crystal & symmetry & theory & atomic volume [Å3/atom] \\
\hline
Li2FeAuAs2 & P-4m2 & r2SCAN & 18 \\